First-principles data

We ran DFT-HSE06 on a neutral missing Cu atom in cubic AgCu<sub>4</sub>In intermetallic [F-43m] (24 atoms per supercell) and found that its DOS near E<sub>F</sub> (about ±0.4 eV) is 0.272 states/eV per atom.
We ran DFT-HSE06 on a neutral C interstitial defect in tetragonal VNi<sub>2</sub>Zn intermetallic [P4/mmm] (32-atom supercell, referenced to the pure elements) (remark: doubtful: it includes the strain energy of another functional's geometry) and found that its ΔE<sub>f</sub> is -0.05 eV.
When orthorhombic thorium aluminum carbide (Th<sub>2</sub>Al<sub>2</sub>C<sub>3</sub>) [Pnnm] is calculated with DFT-PBEsol, the formation energy from the elements is -0.37 eV/atom.
We ran HLE16 on the (100) surface plane of tetragonal radium strontium fluoride (RaSr<sub>2</sub>F<sub>6</sub>) [I4/mmm] (6.3 Å thick film) and found that its calculated VBM–CBM gap is 6.51 eV.
We ran DFT-r2SCAN on the (11-20) surface plane of hexagonal Ca<sub>5</sub>Mg intermetallic [P-6m2] (3.8 Å thick film) and found that its DOS near E<sub>F</sub> (about ±0.2 eV) is 1.309 states/eV per atom.
We ran HISS on As substituting for Hg in stannite Cu2HgGeS4 [I-42m] (1 in 4) and found that its calculated E<sub>gap</sub> (HOMO-LUMO) is 0.000 eV.
When Ti substituting for Hf (15-fold site) in hexagonal hafnium nickel phosphide (Hf<sub>2</sub>Ni<sub>12</sub>P<sub>7</sub>) [P-6] (1 in every 4 substituted) is calculated with r²SCAN+SOC, the ΔE<sub>sub</sub> is 0.37 eV.
We ran DFT-PBEsol on rhombohedral Al<sub>3</sub>InBAs<sub>5</sub> [R3m] and found that its lowest zone-centre optic mode frequency (negative when imaginary) is 36.95 1/cm.
When the (100) surface of HgTlCl [P4/nmm] (4.4 Å film) is calculated with r²SCAN+SOC, the calculated VBM–CBM gap is 2.83 eV.
We ran DFT-r2SCAN on the (11-20) surface plane of rhombohedral Ba<sub>2</sub>SrZn<sub>2</sub>Ga<sub>2</sub> intermetallic [R-3m] (4.5 Å thick film) and found that its calculated VBM–CBM gap is 0.00 eV.
We ran SOGGA11 on a neutral O interstitial in K3ZrTa2O9 [P-3m1] (45-atom cell, from the pure elements) (remark: doubtful: it includes the strain energy of another functional's geometry) and found that its ΔE<sub>f</sub> is 2.25 eV.
We ran DFT-r2SCAN on neutral antisite Te on the Si sublattice in trigonal Mn<sub>3</sub>Si<sub>2</sub>Te<sub>6</sub> [P-31c] (44-atom supercell, referenced to the pure elements) (remark: not the ground state) and found that its ΔE<sub>f</sub> is 1.53 eV.